DFT results

Within r2SCAN, Cu₇Hg₃ (space group No. 12) (+3% uniaxial strain along [001]) (remark: doubtful) is found to have a strain-induced change in total energy of 2.464 meV per atom.
Within PET-OMat-S (machine-learned potential), Co5Al (space group P-62m) (+2% biaxial strain in the (0001) plane, other dimensions held) is found to have a strain-induced change in total energy of 11.44 meV per atom and an average in-plane normal stress (+ tensile, − compressive) of 7.840 GPa.
Within PET-OMAD-S (machine-learned potential), Ag2SnSe3 (space group Cmc21) (-4.5% biaxial strain in the (001) plane) is found to have a strain-induced change in total energy of 21.94 meV per atom and an average in-plane normal stress (+ tensile, − compressive) of -2.815 GPa.
Within PBEsol, LiNbO3-type O₃TiZn (space group No. 161) (+2.25% shear strain between [0001] and [1-100]) is found to have a strain-induced change in total energy of 1.073 meV per atom and a τ_shear of 1.496 GPa.
Mo₂SeTe₇W₂ (space group No. 8) (+2% biaxial strain in the (100) plane) was studied in r²SCAN+rVV10 (remark: doubtful: two programs disagree under rev-vdW-DF2), where its strain-induced change in total energy equals 9.651 meV per atom.
BiBrCaSe₂ (space group No. 12) (-1.5% biaxial strain in the (001) plane) was studied in MACE-MPA-0+D3(BJ) (machine-learned potential), where its strain-induced change in total energy equals 2.880 meV per atom and its average in-plane normal stress (+ tensile, − compressive) equals -1.076 GPa.
Within PET-OMAD-S (machine-learned potential), HfZrSi2C4 (space group P3m1) (+4.5% biaxial strain in the (0001) plane, other dimensions held) is found to have a strain-induced change in total energy of 57.64 meV per atom and an average in-plane normal stress (+ tensile, − compressive) of 14.23 GPa.
Pb4SnS5 (space group R-3m) (+4.5% shear strain between [11-20] and [1-100]) was studied in PBEsol, where its strain-induced change in total energy equals 5.653 meV per atom and its τ_shear equals 1.586 GPa.
Within PBEsol, Ge₄Hf₃Pd₄Zr (space group No. 6) (-0.5% biaxial strain in the (001) plane) is found to have a strain-induced change in total energy of 0.777 meV per atom and an average in-plane normal stress (+ tensile, − compressive) of -1.516 GPa.
CaK₂Se₂ (space group No. 164) (+1.6% biaxial strain in the (10-10) plane) was studied in MS0, where its strain-induced change in total energy equals 1.588 meV per atom and its average in-plane normal stress (+ tensile, − compressive) equals 0.520 GPa.
Within EAM (force field), L10 CoPt (space group No. 123) (-0.5% uniaxial strain along [001]) is found to have a strain-induced change in total energy of 0.085 meV per atom and a uniaxial stress (tension positive) of -0.417 GPa.
Al₃In₅P₄Sb₄ (space group No. 160) (-0.8% biaxial strain in the (0001) plane) was studied in PBEsol, where its strain-induced change in total energy equals 1.306 meV per atom and its average in-plane normal stress (+ tensile, − compressive) equals -0.951 GPa.
Within MACE-MPA-0 (machine-learned potential), AgAl₄IrSc₂ (space group No. 38) (-1.5% biaxial strain in the (010) plane, other dimensions held) is found to have a strain-induced change in total energy of 6.035 meV per atom and an average in-plane normal stress (+ tensile, − compressive) of -3.789 GPa.
Ag₁₂CuIn₃ (space group No. 123) (-2.4% uniaxial strain along [110]) was studied in PET-OMAD-S (machine-learned potential), where its strain-induced change in total energy equals 2.762 meV per atom and its uniaxial stress (tension positive) equals -2.275 GPa.
TiWAl6 (space group C2/m) (+1% uniaxial strain along [100], other dimensions held) was studied in MACE-MPA-0 (machine-learned potential), where its strain-induced change in total energy equals 1.355 meV per atom and its uniaxial stress (tension positive) equals 2.875 GPa.
BaSrPdAg3Ga4 (space group I212121) (+3% uniaxial strain along [001]) was studied in PET-MAD-S 1.6 (machine-learned potential), where its strain-induced change in total energy equals 2.480 meV per atom and its uniaxial stress (tension positive) equals 1.135 GPa.
Co₄Fe₅Ni (space group No. 83) (+4.5% shear strain between [100] and [001]) was studied in MACE-MPA-0 (machine-learned potential), where its strain-induced change in total energy equals 10.38 meV per atom and its τ_shear equals 6.333 GPa.
TiRu2Si (space group Fm-3m) (+1% uniaxial strain along [110], other dimensions held) was studied in LAK, where its strain-induced change in total energy equals 1.825 meV per atom and its uniaxial stress (tension positive) equals 4.330 GPa.
Within SevenNet-l3i5 (machine-learned potential), NO₂SrTa (space group No. 46) (-4.5% biaxial strain in the (001) plane, other dimensions held) is found to have a strain-induced change in total energy of 83.78 meV per atom and an average in-plane normal stress (+ tensile, − compressive) of -24.62 GPa.
AlMo₄TiW₂ (space group No. 160) (-1% uniaxial strain along [0001]) was studied in PET-OMat-S (machine-learned potential), where its strain-induced change in total energy equals 1.191 meV per atom and its uniaxial stress (tension positive) equals -2.468 GPa.
Within PBEsol, Cu₂GeSe₃ (space group No. 9) (+1% uniaxial strain along [100]) is found to have a strain-induced change in total energy of 0.520 meV per atom and a uniaxial stress (tension positive) of 0.822 GPa.
AgCd₂GaSe₄ (space group No. 8) (+2% biaxial strain in the (010) plane, other dimensions held) was studied in BLYP, where its strain-induced change in total energy equals 6.088 meV per atom and its average in-plane normal stress (+ tensile, − compressive) equals 1.555 GPa.
Ba₂CdS₃ (space group No. 62) (+3.6% shear strain between [100] and [001]) was studied in rev-vdW-DF2, where its strain-induced change in total energy equals 2.916 meV per atom and its τ_shear equals 0.899 GPa.
Within PET-MAD-S 1.6+D3(BJ) (machine-learned potential), AsB₂Bi (space group No. 160) (-2% uniaxial strain along [11-20]) is found to have a strain-induced change in total energy of 4.538 meV per atom and a uniaxial stress (tension positive) of -4.346 GPa.